{"formula": "Cd4AsSe2I", "sg": "I-4", "xc": "HSE", "lattice constant a [Å]": 6.302, "lattice constant c [Å]": 12.63, "density [g/cm³]": 5.360, "mean distance to the nearest neighbour [Å]": 2.661, "mean distance from Cd to its 3 nearest neighbours [Å]": 2.642}